splitting of RhH(PF$_3$)* into RhH* + PF$_3$* on the mixed aluminum/rhodium-terminated RhAl(110) surface by r2SCAN+rVV10//rev-vdW-DF2 (remark: this method puts whole depositions too far uphill) => reaction energy for separately adsorbed reactants and products 0.27 eV
the reaction PhEt* → cyclo[C(CHCH3)CHCHCHCHCH]* + H* on Mo(321), PhEt: ethylbenzene by rev-vdW-DF2 (remark: not checked against measurements) => reaction energy for separately adsorbed reactants and products -0.94 eV
methylated a-SiO$_2$ (SiOCH model) with 2.8 Si-CH$_3$ and 1.4 OH per nm², reaction O-H* + Ru(dmpd)2 → O-Ru(dmpd)* + Hdmpd (Ru(dmpd)2 = bis(2,4-dimethylpentadienyl)ruthenium) at a full inhibitor layer of bis(dimethylamino)dimethylsilane (bound by SiMe2(NMe2)2 + H* → SiC4H12N* + C2H7N; 0.7 per nm²), supercell area of 1.45 nm² by ωB97M-V//r2SCAN+rVV10 (remark: not checked against measurements; one patch of a glass that a learned potential made; the slab may have a lower form) => reaction energy to the adsorbed products, relative to the separated reactants 1.70 eV, ΔE$_r$ for non-interacting reactants going to non-interacting products 1.42 eV
the reaction Cu(dmap)2* + H* → Cu(dmap)* + Hdmap* on Cu(111), Hdmap: 1-dimethylamino-2-propanol, dmap: 1-dimethylamino-2-propoxide by RPBE//rev-vdW-DF2 (remark: this method puts whole depositions too far uphill) => reaction energy for separately adsorbed reactants and products -0.28 eV
carbon-depositing step CNH$_2$* → NH$_2$* + C* on mixed aluminum/nickel-terminated NiAl(110) by optB88-vdW//rev-vdW-DF2 (remark: not checked against measurements) => reaction energy for separately adsorbed reactants and products -0.43 eV
CO dissociation (CO* → C* + O*) on Rh(111) with atomic carbon preadsorbed at 4.0 nm⁻², A = 1.01 nm² by RPBE//rev-vdW-DF2 (remark: not checked against measurements) => reaction energy for separately adsorbed reactants and products 2.00 eV
surface reaction CH$_3$N(CH$_2$)NH$_2$_ads → CH$_3$N(CH)NH$_2$_ads + H_ads on single-crystal Ni(111) by r2SCAN+rVV10//rev-vdW-DF2 (remark: not checked against measurements) => reaction energy for separately adsorbed reactants and products 0.07 eV
clean ruthenium (0001) surface, reaction [C5H14NSi]* + HfCp2Cl2 → Cl* + [C5H14NSi]Hf(C5H5)2Cl* (HfCp2Cl2 = dichlorobis(cyclopentadienyl)hafnium) at a full inhibitor layer of (dimethylamino)trimethylsilane (bound by SiMe3(NMe2) → SiC5H14N* + ½ H2; 1.9 per nm²), supercell area of 1.57 nm² by rev-vdW-DF2//r2SCAN+rVV10 (remark: not checked against measurements) => reaction energy to the adsorbed products, relative to the separated reactants 0.20 eV
elementary step CH$_3$O* → CH$_3$* + O* on β-Mo$_2$N(001) (Mo/N termination) by rev-vdW-DF2 (remark: not checked against measurements) => reaction energy for separately adsorbed reactants and products -0.66 eV
the reaction Al(N(CH3)2)2I* → Al(N(CH3)2)2* + I* on Al-terminated Al3Ta(110) by rev-vdW-DF2 (remark: this method puts whole depositions too far uphill) => reaction energy for separately adsorbed reactants and products 0.48 eV
amorphous HfO2 with 6.7 OH per nm², reaction BuCCH → C6H9* + H* (by C-H scission; BuCCH = 1-hexyne), 1.19 nm² cell by r2SCAN+rVV10 (remark: not checked against measurements; one patch of a glass that a learned potential made) => reaction energy to the adsorbed products, relative to the separated reactants -0.33 eV
decomposition of chemisorbed or physisorbed SiCl$_2$I to surface-bound SiClI and Cl on Co/Si-terminated CoSi(100) by r2SCAN+rVV10//rev-vdW-DF2 (remark: not checked against measurements; the slab's lower magnetic state isn't used) => reaction energy for separately adsorbed reactants and products -0.14 eV
cleavage of adsorbed SiBrI into adsorbed SiI and one Br adatom on the Si-terminated (021) face of TiSi$_2$ in the C49 structure (lattice constants ordered a < c < b) by rev-vdW-DF2 (remark: not checked against measurements) => reaction energy for separately adsorbed reactants and products -0.80 eV
Si(001) 2×1 surface without co-adsorbates, reaction SiH2* → SiH* + H* (decomposition of an adsorbed fragment; the group's H moves to a surface Si atom that is bonded to its site) bridging neighbouring atoms of two dimers in one row (Si and Si), surface supercell of 2.36 nm² by r2SCAN+rVV10 (remark: not checked against measurements; the reference surface relaxed to a lower form) => reaction energy 0.11 eV, ΔE to the best-site product found -0.42 eV
β-Si$_3$N$_4$(0001) with mixed NH$_2$ (6.0 per nm²) and NH (6.0 per nm²) termination, reaction N-H* + Si(nPr)Cl3 → N-Si(nPr)Cl2* + HCl (first ligand exchange), surface supercell of 1.50 nm² by ωB97M-V//r2SCAN+rVV10 (remark: not checked against measurements; other bonds change too) => energy change on going from the separated reactants to the separated products -0.24 eV, energy change from separated reactants to products still adsorbed on the surface -1.17 eV, desorption energy of the gaseous product 0.92 eV
reaction Ir(acac)(CO)2* + H* → Ir(CO)2* + Hacac* on Al/Ir-terminated IrAl(110), Hacac: acetylacetone (enol), acac: acetylacetonate by rev-vdW-DF2 (remark: this method puts whole depositions too far uphill) => reaction energy for separately adsorbed reactants and products 0.03 eV
the reaction CHCHCCHCH* → CHCHC* + C2H2* on Ni-terminated δ-Ni2Si(100) (axes b < a < c) by r2SCAN+rVV10//rev-vdW-DF2 (remark: not checked against measurements) => reaction energy for separately adsorbed reactants and products 0.32 eV
surface reaction AlFI$_3$* → AlFI$_2$* + I* on the Al-terminated γ-TiAl(110) surface by r2SCAN+rVV10//rev-vdW-DF2 (remark: this method puts whole depositions too far uphill; the slab's lower magnetic state isn't used) => reaction energy for separately adsorbed reactants and products -0.71 eV
a-Al$_2$O$_3$ (7.2 OH/nm²), reaction O-[C3H9Si]* + AlMe3 → O-AlMe2* + [C3H9Si]Me (AlMe3 = trimethylaluminium) at a full inhibitor layer of (dimethylamino)trimethylsilane (bound by SiMe3(NMe2) + H* → SiC3H9* + C2H7N; 2.7 per nm²), less one molecule per cell,, supercell area of 1.11 nm² by ωB97M-V//r2SCAN+rVV10 (remark: not checked against measurements; one patch of a glass that a learned potential made; the slab has a lower form) => reaction energy to the adsorbed products, relative to the separated reactants -1.08 eV, ΔE$_r$ for non-interacting reactants going to non-interacting products -0.40 eV
clean InAs(110), reaction Be (adatom) + In (top layer) → Be (top layer) + In (adatom) (an adatom's exchange into the top layer), 1.57 nm² cell by RPBE//r2SCAN+rVV10 (remark: not checked against measurements) => reaction energy -1.67 eV
reaction cyclo[C(CHC)CCHCHCH]* → cyclo[CCCHCHCH]* + CHC* on Al-terminated RuAl(100) by r2SCAN+rVV10//rev-vdW-DF2 (remark: not checked against measurements) => reaction energy for separately adsorbed reactants and products 0.14 eV
amorphous SiOₓ with x = 1.75 (modelled as Si40O70), reaction Si-Si + HF → Si-F + H-Si of one molecule with one Si-Si bond, at one 2.38 Å bond picked as typical, with the attacked Si bonded to 3 O and 1 Si, and the leaving Si to 3 O and 1 Si at angles of 109°, 110° and 117° to the bond by r2SCAN on r2SCAN+rVV10 geometries (remark: the same calculation in r2SCAN+rVV10 missed its lab check on reaction energies; the glass is a bond-switching model) => energy of reaction from the separated gas molecule and glass, negative when energetically favored -1.02 eV
the reaction CH3CHCH* → CH2CHCH* + H* on Si-terminated MnP-type RhSi(011) (axes b < a < c) by RPBE//rev-vdW-DF2 (remark: not checked against measurements) => reaction energy for separately adsorbed reactants and products 0.28 eV
dissociation of TiCl$_4$* into TiCl$_3$* and Cl* on the Si-terminated TiSi(210) surface (lattice parameters b < c < a) by r2SCAN+rVV10//rev-vdW-DF2 (remark: this method puts whole depositions too far uphill) => reaction energy for separately adsorbed reactants and products -0.16 eV